Relaxed structures from a DFT study of Al(CH3)3Cl adsorbed on Al/Ru-terminated RuAl(110)

They can include metastable forms and reference structures, such as a clean host or a free molecule. Learned potentials proposed many of the starting structures, and made any amorphous part.

A slab (Al33C3ClH9Ru32), relaxed in rev-vdW-DF2 with the first 32 atoms held:
78
Lattice="10.3674 0 0 -3.4558 9.7744 0 0 0 25" pbc="T T F"
Ru 0.864 1.222 6
Al 3.456 1.222 6
Ru 6.048 1.222 6
Al 8.639 1.222 6
Al 0 3.665 6
Ru 2.592 3.665 6
Al 5.184 3.665 6
Ru 7.776 3.665 6
Ru -0.864 6.109 6
Al 1.728 6.109 6
Ru 4.32 6.109 6
Al 6.912 6.109 6
Al -1.728 8.553 6
Ru 0.864 8.553 6
Al 3.456 8.553 6
Ru 6.048 8.553 6
Al 0 0 8.116
Ru 2.592 0 8.116
Al 5.184 0 8.116
Ru 7.776 0 8.116
Ru -0.864 2.444 8.116
Al 1.728 2.444 8.116
Ru 4.32 2.444 8.116
Al 6.912 2.444 8.116
Al -1.728 4.887 8.116
Ru 0.864 4.887 8.116
Al 3.456 4.887 8.116
Ru 6.048 4.887 8.116
Ru -2.592 7.331 8.116
Al 0 7.331 8.116
Ru 2.592 7.331 8.116
Al 5.184 7.331 8.116
Ru 0.875 1.21 10.219
Al 3.459 1.222 10.234
Ru 6.04 1.227 10.199
Al 8.641 1.227 10.209
Al 0.005 3.657 10.187
Ru 2.596 3.656 10.21
Al 5.181 3.667 10.239
Ru 7.767 3.677 10.208
Ru -0.871 6.099 10.216
Al 1.728 6.11 10.21
Ru 4.334 6.111 10.216
Al 6.922 6.123 10.245
Al -1.726 8.539 10.233
Ru 0.857 8.562 10.211
Al 3.449 8.553 10.185
Ru 6.048 8.553 10.225
Al 5.136 0.048 12.341
Al 10.278 0.062 12.332
Al 6.972 2.396 12.278
Ru -0.842 2.495 12.286
Ru 0.832 4.832 12.284
Al 3.382 4.939 12.297
Al 8.585 4.912 12.335
Al 0.071 7.27 12.308
Al 5.228 7.293 12.338
Ru 2.624 7.382 12.285
Ru -0.86 9.698 12.335
Ru 4.277 9.732 12.279
Al 1.778 2.404 12.351
Ru 4.355 2.506 12.377
Ru -2.536 7.337 12.426
Ru 5.989 4.812 12.471
H 4.578 2.725 14.228
C 5.24 3.703 14.227
Cl -2.255 8.992 14.283
Al 6.841 6.102 14.57
H 6.088 3.353 14.838
H 4.615 4.355 14.855
H 4.962 7.915 15.079
H 8.717 4.362 15.233
C 5.49 7.117 15.63
C 8.21 5.216 15.713
H -1.377 5.948 15.985
H 4.717 6.436 16.027
H 5.984 7.589 16.496
H 7.754 4.86 16.653

A slab (Al33C3ClH9Ru32), relaxed in rev-vdW-DF2 with the first 32 atoms held:
78
Lattice="10.3674 0 0 -3.4558 9.7744 0 0 0 25" pbc="T T F"
Ru 0.864 1.222 6
Al 3.456 1.222 6
Ru 6.048 1.222 6
Al 8.639 1.222 6
Al 0 3.665 6
Ru 2.592 3.665 6
Al 5.184 3.665 6
Ru 7.776 3.665 6
Ru -0.864 6.109 6
Al 1.728 6.109 6
Ru 4.32 6.109 6
Al 6.912 6.109 6
Al -1.728 8.553 6
Ru 0.864 8.553 6
Al 3.456 8.553 6
Ru 6.048 8.553 6
Al 0 0 8.116
Ru 2.592 0 8.116
Al 5.184 0 8.116
Ru 7.776 0 8.116
Ru -0.864 2.444 8.116
Al 1.728 2.444 8.116
Ru 4.32 2.444 8.116
Al 6.912 2.444 8.116
Al -1.728 4.887 8.116
Ru 0.864 4.887 8.116
Al 3.456 4.887 8.116
Ru 6.048 4.887 8.116
Ru -2.592 7.331 8.116
Al 0 7.331 8.116
Ru 2.592 7.331 8.116
Al 5.184 7.331 8.116
Ru 0.859 1.226 10.221
Al 3.459 1.239 10.231
Ru 6.045 1.213 10.195
Al -0.003 3.659 10.218
Ru 2.59 3.666 10.211
Al 5.178 3.666 10.239
Ru 7.778 3.671 10.197
Ru -0.861 6.115 10.207
Al 1.729 6.111 10.211
Ru 4.324 6.108 10.21
Al 6.901 6.104 10.23
Al -1.734 8.556 10.203
Ru 0.858 8.552 10.21
Al 3.457 8.551 10.207
Ru 6.042 8.557 10.216
Al 8.649 1.221 10.254
Al 6.99 2.376 12.217
Al 5.149 0.032 12.312
Al 10.342 0.012 12.335
Al 1.777 2.445 12.341
Ru 0.845 4.893 12.289
Al 3.406 4.926 12.303
Al 8.605 4.911 12.302
Al 0.004 7.332 12.347
Al 5.209 7.282 12.338
Ru -2.579 7.35 12.297
Ru 2.586 7.356 12.29
Ru 4.296 9.704 12.346
Ru -0.882 9.762 12.294
Ru -0.813 2.484 12.38
Ru 4.343 2.494 12.374
Ru 6.012 4.845 12.37
H 8.707 2.882 14.076
H 7.761 0.19 14.339
Cl 5.792 3.279 14.433
H -0.43 1.97 15.133
C 9.164 2.752 15.119
H 2.671 9.732 15.135
C 7.175 0.234 15.316
H -0.771 3.717 15.414
H 4.171 9.216 15.936
Al 7.473 2.089 15.954
C 6.812 2.764 17.673
H 6.849 3.863 17.721
H 5.774 2.453 17.865
H 7.43 2.38 18.502

A slab (Al33C3ClH9Ru32), relaxed in rev-vdW-DF2 with the first 32 atoms held:
78
Lattice="10.3674 0 0 -3.4558 9.7744 0 0 0 25" pbc="T T F"
Ru 0.864 1.222 6
Al 3.456 1.222 6
Ru 6.048 1.222 6
Al 8.639 1.222 6
Al 0 3.665 6
Ru 2.592 3.665 6
Al 5.184 3.665 6
Ru 7.776 3.665 6
Ru -0.864 6.109 6
Al 1.728 6.109 6
Ru 4.32 6.109 6
Al 6.912 6.109 6
Al -1.728 8.553 6
Ru 0.864 8.553 6
Al 3.456 8.553 6
Ru 6.048 8.553 6
Al 0 0 8.116
Ru 2.592 0 8.116
Al 5.184 0 8.116
Ru 7.776 0 8.116
Ru -0.864 2.444 8.116
Al 1.728 2.444 8.116
Ru 4.32 2.444 8.116
Al 6.912 2.444 8.116
Al -1.728 4.887 8.116
Ru 0.864 4.887 8.116
Al 3.456 4.887 8.116
Ru 6.048 4.887 8.116
Ru -2.592 7.331 8.116
Al 0 7.331 8.116
Ru 2.592 7.331 8.116
Al 5.184 7.331 8.116
Ru 0.874 1.22 10.211
Al 3.446 1.208 10.226
Ru 6.041 1.231 10.209
Al 8.642 1.216 10.198
Al 0.003 3.669 10.213
Ru 2.602 3.663 10.21
Al 5.188 3.671 10.205
Ru 7.775 3.664 10.213
Ru -0.882 6.116 10.218
Al 1.72 6.11 10.198
Ru 4.317 6.107 10.21
Al 6.907 6.102 10.204
Ru 6.06 8.538 10.215
Ru 0.857 8.56 10.214
Al 3.457 8.556 10.213
Al -1.718 8.565 10.282
Ru 7.8 0.018 12.294
Ru 9.493 2.419 12.291
Al 1.704 2.474 12.323
Ru 4.328 2.455 12.282
Al 6.905 2.451 12.341
Al -1.703 4.861 12.34
Ru 0.875 4.915 12.295
Al 3.466 4.884 12.339
Ru 6.05 4.889 12.295
Ru 2.571 7.313 12.291
Al 5.146 7.34 12.327
Al -0.033 7.357 12.314
Al -3.415 9.756 12.299
Al 1.766 9.762 12.323
Ru 2.633 0.063 12.425
Ru 7.728 7.263 12.413
C 7.73 7.302 14.602
H -1.587 7.537 14.838
H 6.983 8.099 14.779
Cl 2.832 0.249 14.956
H 7.421 6.395 15.135
H 9.709 0.752 15.196
C 9.996 0.393 16.2
Al -2.232 9.029 16.194
H 5.665 9.65 16.626
H -0.19 1.29 16.816
H -0.579 7.505 17.456
C -1.457 8.11 17.732
H -2.19 7.439 18.207
H -1.132 8.832 18.498
